At the PBEsol level, Ba₂WInO₆ in #225 shows a bulk modulus K of 160 GPa.
According to r2SCAN, Fr₂PdH₄ in #139 has a bulk modulus K of 12 GPa.
At the PET-OMAD-S (machine-learned potential) level, AuBiAs in #198 shows a bulk modulus K of 83 GPa.
At the PET-OMat-S (machine-learned potential) level, ordered InP₀.₂₅As₀.₂₅Sb₀.₅ in #5 shows a bulk modulus K of 44 GPa.